[BEEF-vdW] matlockite-type SrClF (P4/nmm, #129): enthalpy of formation = -3.44 eV atom⁻¹